Computed values

## CuNiY in P-6m2, #187
r2SCAN results
Y 4d orbital occupancy per atom: 2.2
normalized first moment of the occupied Y 4d projected density of states about E<sub>F</sub>: -2.53 eV
Ni 3d orbital occupancy per atom: 9.0
normalized first moment of the occupied Ni 3d projected density of states about E<sub>F</sub>: -1.67 eV
Cu 3d orbital occupancy per atom: 9.7
normalized first moment of the occupied Cu 3d projected density of states about E<sub>F</sub>: -3.42 eV

## LaMo<sub>3</sub>B<sub>4</sub>O<sub>12</sub> in R32, #155
r2SCAN+U results
La 5d orbital occupancy per atom: 1.0
occupied La 5d band center relative to the valence band maximum: -4.20 eV
La 4f orbital occupancy per atom: 0.2
occupied La 4f band center relative to the valence band maximum: -3.26 eV
Mo 4d orbital occupancy per atom: 4.0
occupied Mo 4d band center relative to the valence band maximum: -2.41 eV

## Co2Rh7 in P-31m
r2SCAN results
Co 3d orbital occupancy per atom: 7.6
normalized first moment of the occupied Co 3d projected density of states about E<sub>F</sub>: -2.90 eV
Rh 4d orbital occupancy per atom: 8.2
normalized first moment of the occupied Rh 4d projected density of states about E<sub>F</sub>: -3.03 eV

## BiLaSe<sub>3</sub> in P2<sub>1</sub>/m, #11
r2SCAN+rVV10 results
La 5d orbital occupancy per atom: 1.8
La 4f orbital occupancy per atom: 0.2
occupied La 4f band center relative to the valence band maximum: -1.42 eV
Bi 6s orbital occupancy per atom: 2.0
occupied Bi 6s band center relative to the valence band maximum: -10.38 eV
Bi 6p orbital occupancy per atom: 2.3

## C<sub>15</sub>H<sub>17</sub>AuBrN<sub>5</sub> in P-1, #2
r2SCAN+rVV10 results
H 1s orbital occupancy per atom: 0.7
occupied H 1s band center relative to the valence band maximum: -5.92 eV
Br 4p orbital occupancy per atom: 5.7
occupied Br 4p band center relative to the valence band maximum: -0.25 eV

## C<sub>10</sub>H<sub>18</sub>CaCl<sub>2</sub>F<sub>2</sub>N<sub>2</sub>O<sub>4</sub> in P2<sub>1</sub>, #4
r2SCAN+rVV10 results
C 2p orbital occupancy per atom: 2.6
occupied C 2p band center relative to the valence band maximum: -4.68 eV
O 2p orbital occupancy per atom: 4.9
occupied O 2p band center relative to the valence band maximum: -3.25 eV
N 2p orbital occupancy per atom: 3.7
occupied N 2p band center relative to the valence band maximum: -4.74 eV

## AlGa<sub>4</sub>La in Cmcm, #63
r2SCAN results
Ga 4p orbital occupancy per atom: 1.9
normalized first moment of the occupied Ga 4p projected density of states about E<sub>F</sub>: -3.42 eV
Al 3p orbital occupancy per atom: 2.0
normalized first moment of the occupied Al 3p projected density of states about E<sub>F</sub>: -4.36 eV

## GaMn<sub>12</sub>La<sub>2</sub>Ge<sub>11</sub> in Cm, #8
r2SCAN results
Ge 4p orbital occupancy per atom: 3.0
normalized first moment of the occupied Ge 4p projected density of states about E<sub>F</sub>: -3.33 eV